Computed values

tetragonal Ca₃LaGe₈ (space group P4̄m2) was studied in PBE, where its electronic density of states near the Fermi level (within about 0.4 eV) equals 0.344 states/eV per atom.

Within PBEsol, hexagonal TiCo₆Si₆ (space group P6/mmm) (fixed TiCo₆Ge₆ cell) is found to have an electronic density of states near the Fermi level (within about 0.4 eV) of 0.761 states/eV per atom, a spin polarization near EF of -1.30 % and a largest on-site spin moment of 0.241 Bohr magnetons.

Within LDA, orthorhombic NiAl₅ (space group Immm) (at p = 1.5 GPa) is found to have an electronic density of states near the Fermi level (within about 0.4 eV) of 0.409 states/eV per atom.

FeNiO2 (space group P3m1) (-2.4% biaxial strain in the (0001) plane) was studied in PBE (remark: doubtful), where its electronic density of states near the Fermi level (within about 0.4 eV) equals 0.958 states/eV per atom, its spin polarization near EF equals -51.43 % and its strain energy equals 10.19 meV atom⁻¹.

tetragonal Li₂SrTa₂S₇ (space group I4/mmm) (fixed Li₂SrTa₂Se₇ cell) was studied in PBEsol, where its electronic density of states near the Fermi level (within about 0.4 eV) equals 0.157 states/eV per atom.

rhombohedral Lu₂Zn₁₇ (space group R3̄m) ((0001)-plane biaxial strain: +2.4%) was studied in r²SCAN, where its electronic density of states near the Fermi level (within about 0.4 eV) equals 0.221 states/eV per atom, its strain energy equals 10.86 meV atom⁻¹ and its mean in-plane stress σ∥ (positive = tensile) equals 4.593 GPa.

Within WC, trigonal NbWAl₁₀ (space group P312) (remark: doubtful) is found to have an electronic density of states near the Fermi level (within about 0.4 eV) of 0.310 states/eV per atom.

Within LDA, hexagonal ZrMo₂N₃ (space group P6₃22) ((112̄0)-plane biaxial strain: +1.2%) is found to have an electronic density of states near the Fermi level (within about 0.4 eV) of 0.402 states/eV per atom, a strain energy of 5.357 meV atom⁻¹ and a mean in-plane stress σ∥ (positive = tensile) of 7.086 GPa.

tetragonal manganese gallium nitride (Mn₃GaN) (space group P4/mmm) ((001) biaxial strain, ε∥ = +3%, ε⊥ = 0) was studied in PBEsol (remark: not the ground state; doubtful: the cells may be in different spin or electronic states, so their differences needn't come from the stated change), where its electronic density of states near the Fermi level (within about 0.4 eV) equals 0.905 states/eV per atom, its largest on-site spin moment equals 1.852 Bohr magnetons, its strain energy equals 23.91 meV atom⁻¹ and its mean in-plane stress σ∥ (positive = tensile) equals 10.38 GPa. When unstrained Mn3GaN (cubic, Pm-3m) is measured, the ordered moment is 2.34 μB (for Mn, 4.2 K).

trigonal AlB₂As₃ (space group P3̄m1) (at p = 4.5 GPa) was studied in r2SCAN+rVV10, where its electronic density of states near the Fermi level (within about 0.4 eV) equals 0.315 states/eV per atom.

orthorhombic Co₃NiSi₈ (space group Cmmm) ((001)-plane biaxial strain: -0.5%) was studied in LDA, where its electronic density of states near the Fermi level (within about 0.4 eV) equals 0.263 states/eV per atom, its strain energy equals 0.724 meV atom⁻¹ and its mean in-plane stress σ∥ (positive = tensile) equals -1.670 GPa.

orthorhombic FePt₂Ni (space group Cmmm) ((001)-plane biaxial strain: +2%) was studied in PBE, where its electronic density of states near the Fermi level (within about 0.4 eV) equals 1.171 states/eV per atom and its largest on-site spin moment equals 2.955 Bohr magnetons.